Computed values

ScNa2KBr6 [R3, rhombohedral] | r2SCAN+rVV10 | heat of formation: -1.88 eV/atom
Ga<sub>2</sub>In<sub>2</sub>Au<sub>3</sub> [C2/m] | DFT (r2SCAN) | absolute value of the nuclear quadrupole coupling constant of gallium: 29.5 MHz | highest ν<sub>NQR</sub>(Ga): 14.9 MHz
Al<sub>10</sub>Au<sub>5</sub>Gd<sub>2</sub>Si<sub>2</sub> [I4/mmm] | DFT (r2SCAN) (remark: metallic, and in good metals electrons carry most of the heat) | K/G: 2.29 | longitudinal wave speed c<sub>L</sub>: 4.82 km s⁻¹ | v<sub>t</sub>: 2.53 km s⁻¹ | mean sound velocity v<sub>m</sub>: 2.83 km s⁻¹ | θ<sub>D</sub>: 319 K | amorphous limit of the lattice thermal conductivity: 0.79 W/(m K)
AuTe2F [Cm] | r2SCAN+rVV10 (remark: metallic, and in good metals electrons carry most of the heat) | K/G: 2.22 | longitudinal wave speed c<sub>L</sub>: 2.74 km s⁻¹ | v<sub>t</sub>: 1.45 km s⁻¹ | mean sound velocity v<sub>m</sub>: 1.62 km s⁻¹ | θ<sub>D</sub>: 167 K | amorphous limit of the lattice thermal conductivity: 0.37 W/(m K)
Cs<sub>2</sub>Mg(SCN)<sub>4</sub>·2H<sub>2</sub>O [C2/c] | r2SCAN+rVV10 | mean atoms-in-molecules (AIM) basin volume for Cs: 35.4 Å³ | mean atoms-in-molecules (AIM) basin volume for Mg: 4.8 Å³ | mean atoms-in-molecules (AIM) basin volume for C: 10.3 Å³ | mean atoms-in-molecules (AIM) basin volume for O: 17.1 Å³ | mean atoms-in-molecules (AIM) basin volume for N: 19.6 Å³ | mean atoms-in-molecules (AIM) basin volume for H: 2.6 Å³
PtCuBi<sub>2</sub>O<sub>6</sub> [P2<sub>1</sub>/c] | r2SCAN+U | formation energy relative to the convex hull: 71 meV per atom | calculated density: 9.85 g/cm^3 | SOC-corrected formation energy: -0.963 eV/atom
FeY<sub>2</sub>B<sub>10</sub> [Pbam] | DFT (r2SCAN) | elastic shear modulus: 125 GPa | Young's modulus: 307 GPa | Poisson coefficient: 0.23 | calculated density: 4.45 g/cm^3 | bulk modulus B: 187 GPa | A<sub>U</sub>: 1.3
TiScB<sub>4</sub> [Immm] | DFT (r2SCAN) | atomic volume: 9.2 A^3/atom